Calculated properties

According to vdW-DF-cx, the (11-20) surface plane of magnesium zinc telluride MgZn2Te3 [P3m1] (6.7 Å film) has a valence band maximum below the vacuum level of 5.36 eV.
According to GFN1-xTB (tight binding), ordered Sn0.375Si0.625 [P-43m] has a volume of 25.6 Å^3/atom.
According to DFT-PBE, ordered Na0.5Li0.5Pt2 [F-43m] has a cell parameter a of 7.510 Å.
At the DFT (LDA) level, a neutral vacant aluminum site (site 2 of 2) in gallium aluminum arsenide GaAl2As3 [P3m1] (24-atom cell, from the pure elements) (remark: doubtful) shows an energy of formation of 3.78 eV.
According to SCAN, Cs2TlInI4 [P2/m] (remark: doubtful: it includes the strain energy of another functional's geometry) has an enthalpy of mixing ΔH_mix from the P-3m1 end members CsTlI2 and CsInI2 of 0.008 meV/atom.
According to DFT-PBE, NaLiI6O16 [P-4] has a Γ-point frequency of the computational cell's topmost phonon branch of 783.4 cm^-1.
According to DFT-PBEsol, intermetallic WCu(110) surface [P4/mmm] (7.5 Å film) (remark: doubtful: it includes the strain energy of another functional's geometry) has a surface energy σ of 2.76 J/m2.
At the PBE+D3(BJ) level, a sheet of niobium tungsten sulfide NbWS4 [Pm] (2 layers) shows a cleavage energy of 0.65 J/m2.
At the PBE+D3(BJ) level, Mo2Se3Te [Pmc21] shows a formation energy of -0.56 eV atom⁻¹.
At the PBE+D3 level, ordered Mg0.25Cd0.25Zn0.5O(010) surface [Amm2] (7.9 Å film) (remark: doubtful: it includes the strain energy of another functional's geometry) shows a surface energy σ of 2.49 J/m2.
At the BLYP level, the titanium sulfide TiS [P-6m2] (remark: doubtful: it includes the strain energy of another functional's geometry) shows a formation energy of -1.34 eV atom⁻¹. In experiments on TiS (P63/mmc), the formation enthalpy is -65 kcal/mol, or -1.41 eV/atom (298 K).
At the DFT-PBEsol level, the (001) surface of W2MoSi6 [C222] (19.8 Å film) shows a surface energy σ of 2.26 J/m2.
According to revPBE, fluorine replacing oxygen (4-fold site) in hexagonal La2O3 [P-3m1] (1 in 18) (remark: doubtful: it includes the strain energy of another functional's geometry) has a substitutional energy of 0.87 eV.
According to MACE-MPA-0 (machine-learned potential), the hafnium molybdenum carbide HfMoC [P3m1] has an elastic stiffness c44 of 21.93 GPa, a ν_VRH of 0.382, a speed of sound (longitudinal, polycrystalline) of 4.966 km s⁻¹, a transverse elastic wave velocity in the polycrystal of 2.172 km s⁻¹ and a Debye temperature derived from elastic moduli of 305.5 K.
According to DFT (LDA), a neutral vacant aluminum site (next to 8 Al, 2 Nb and 2 Ta) in ordered Ta0.5Nb0.5Al3 [C2/m] (24-atom cell, from the pure elements) (remark: doubtful: it includes the strain energy of another functional's geometry) has an energy of formation of 2.53 eV.
According to DFT-PBE, a neutral vacant carbon site (site 2 of 2) in Zr4C3N [R-3m] (32-atom cell) has an electronic density of states near the Fermi level (within about 0.4 eV) of 0.239 states/eV per atom.